Calculated properties

HSE06 hybrid DFT gives MgCu2SiSe4 (space group I-42m, #121) a conduction-band effective mass of 0.17 mₑ.
r2SCAN meta-GGA gives magnesium boron nitride (space group P4/mmm, #123) a conduction-band effective mass of 0.30 mₑ.